First-principles data

PET-OMAD-S (machine-learned potential) gives Au2SiS2Se (space group Imm2) a ΔHf of -0.12 eV atom⁻¹.

r²SCAN+D3(BJ)-ATM gives Mo3Ti3CN2 (space group P31m, trigonal) an average DOS within approximately ±0.2 eV of the Fermi level of 0.388 states/eV per atom.

MACE-MPA-0 (machine-learned potential) gives Hg2Cd2STe3 (space group Pmmm) a lowest optical phonon frequency at Γ (imaginary shown as negative) of -44.28 cm-1.

r²SCAN gives Mn2Lu2O3Se2 (space group I4/mmm, tetragonal) (in the Lu2Fe2O3Se2 lattice) a net spin moment of 1.09 μB/atom.